Compound, System, Functional, Remark, Density of states within about 0.2 eV of the Fermi level [states/eV per atom]
Ru, "(001)-cut slab, ≈9-Å-thick layer", DFT-PBEsol, -, 1.469
SrSnP, "(100)-cut slab, film thickness ~9 Å, plane indexed on the ordered lattice, Al replacing the outermost Sn atoms", DFT-PBE, doubtful, 0.259